We ran PBE0-D3(BJ) on r²SCAN+rVV10 geometries on the reaction B-O + HCl → B-Cl + H-O of one molecule with one B-O bond in borophosphosilicate glass with three B and two P to 14 Si (modelled as Si28B6P4O75) (at one 1.35 Å bond picked for a low product, with the attacked B bonded to 3 O, and the leaving O to 1 B and 1 Si at an angle of 134° to the bond) (remark: barely checked against measurements; the glass is a bond-switching model; probably about 0.2 eV too low, to judge by coupled cluster on molecules; the attacked bond doesn't fully break) and found that its transition state energy E_TS (referenced to the free gas and pristine glass) is 0.85 eV and its activation energy relative to the molecule's lowest-energy state next to the bond is 0.85 eV.
When a free-standing 0.7 nm thick (10-10) film of Ru (P63/mmc) (6 atomic layers, both faces Ru-terminated and cut 0.78 Å above the next layer, with 8.7 F atoms/nm² adsorbed in an ordered layer on the top face) is calculated with DFT-r2SCAN (remark: magnetic here, unlike the bulk, perhaps spuriously), the F height above the topmost atom of the film is 1.79 Å and the shortest F–Ru adsorbate–substrate distance is 1.87 Å.
We ran DFT-r2SCAN on the Σ99 (7 7 10)[1-10] symmetric tilt grain boundary in bcc W and found that its site-to-nucleus distance of the largest interstitial site is 2.14 Å.
We ran rev-vdW-DF2//r²SCAN+rVV10 on the reaction Hf* + 4 F* + 2 H2(g) → Hf vacancy + HfH2F2(g) + 2 HF(g) at a top Hf atom (originally bonded to 5 F and 1 O) on amorphous HfO2 with 6.7×10¹⁴ F atoms/cm² (1.19 nm² slab cell) (remark: r2SCAN+rVV10 missed its lab check on which materials etch; one patch of a glass that a learned potential made; the surface is metastable, as it has a lower form) and found that its overall reaction energy per atom removed is 7.78 eV.
We ran ωB97M-V//r²SCAN+rVV10 on the reaction Mg* + PMe3(g) → Mg(PMe3)* at a top Mg atom (originally bonded to 5 Cl) on MgCl2(10-14) (1.56 nm² cell) (remark: not checked against measurements) and found that its reaction energy of the ligand uptake step is -1.11 eV.
We ran HSE06 (partly with r²SCAN force constants) + T-matrix and Boltzmann transport on a Be dopant on a Si site in 3C-silicon carbide (F-43m) (net charge -1, 1 unpaired e⁻, 1E20 defects/cc, temperature 300 K, relaxation-time approx., free-carrier scattering omitted) (remark: the same calculation in r2SCAN missed its lab check on dopants that give free carriers; the defect's scattering is probably a little low; leaves out scattering by the defect's spin or reorientation; may not be converged in the phonon mesh; from a small supercell, whose images affect the defect strongly) and found that its phonon frequency at 50% thermal conductivity accumulation is 3.7 THz and its cutoff phonon mean free path for 50% accumulation of κ_lat is 820 nm.
When outward diffusion of C at the Si-terminated TaSi2(10-12) surface (1.0 C atoms/nm², from its most stable site up to 2.15 Å deep to that on the surface) is calculated with r²SCAN+rVV10 on rescaled rev-vdW-DF2 geometries (remark: not checked against measurements), the ZPE-uncorrected overall barrier is 0.60 eV.
When SiBr4(ads) on β-Si3N4(0001), surface termination 6.0 NH2/nm² + 6.0 NH/nm² (adsorbed as the whole molecule, 0.67 per square nanometre) is calculated with r²SCAN+rVV10, the substrate deformation energy E_def,sub is 0.00 eV, the energy cost of distorting the adsorbate from its free geometry to its adsorbed geometry is 0.00 eV, the interaction term of the adsorption energy, with adsorbate and surface in their deformed geometries is -0.43 eV, the non-local van der Waals contribution to the adsorption energy is -0.32 eV, the change in vibrational zero-point energy (ZPE) due to adsorption is 0.01 eV and the highest harmonic wavenumber of the adsorbate is 484 1/cm.